* Ruddlesden–Popper SrTb2Fe2O7: r2SCAN+U compression modulus 165 GPa
* trigonal palladium(II) metaarsenate (space group P-31m, trigonal): GW (G0W0@r2SCAN) theoretical direct band gap 3.18 eV, renormalisation factor Z at the valence-band maximum 0.72, quasiparticle renormalization factor Z at the CBM 0.70
* monoclinic C14H19NO4S (space group P21, monoclinic): r2SCAN+rVV10 shortest C–S bond length 1.82 Å
* tetragonal Cs2Ag2SnS4 (space group P42/mcm, tetragonal): r2SCAN+rVV10 formation energy per atom -0.78 eV atom⁻¹
* monoclinic Er3NiSi3 (space group C2/m, monoclinic): r2SCAN formation energy per atom -0.89 eV atom⁻¹
* orthorhombic CsGeON (space group Pca21, orthorhombic): r2SCAN per-atom electron population of the occupied Cs(5p) states 5.9, occupied Cs 5p band center relative to the valence band maximum -7.59 eV, per-atom electron population of the occupied Ge(4s) states 0.7, occupied Ge 4s band center relative to the valence band maximum -8.17 eV, per-atom electron population of the occupied Ge(4p) states 1.2, occupied Ge 4p band center relative to the valence band maximum -3.87 eV
* ReB2-type RuB2 (space group P63/mmc): r2SCAN intraband plasma frequency 3.70 eV, rms electron group velocity at EF 3.45 ×10⁵ m/s, product of resistivity and mean free path 15.8 ×10⁻¹⁶ Ω m², ωp,min 2.17 eV, maximum plasma frequency 5.62 eV, ρλ product along the best axis 7.64 ×10⁻¹⁶ Ω m²
* orthorhombic Ta2Nb10InSn3 (space group Pmmm, orthorhombic): r2SCAN per-atom electron population of the occupied Ta(5d) states 4.0, EF-referenced center of mass of the occupied Ta 5d partial DOS -1.86 eV, per-atom electron population of the occupied Nb(4d) states 4.3, EF-referenced center of mass of the occupied Nb 4d partial DOS -1.76 eV, per-atom electron population of the occupied In(5s) states 1.0, EF-referenced center of mass of the occupied In 5s partial DOS -6.45 eV